non-crystalline SiO2 with 4.1 surface OH groups per square nanometer, tetrakis(dimethylamido)zirconium adsorbed on a full inhibitor layer of acetic acid (bound by AcOH + OH* → C2H3O2* + H2O; 3.4 per nm²), 1.45 nm² cell
functional: r2SCAN+rVV10
remark: not checked against measurements; one patch of a glass that a learned potential made; the slab has a lower form
ΔE_ads for the molecularly adsorbed state (negative = stable): -1.09 eV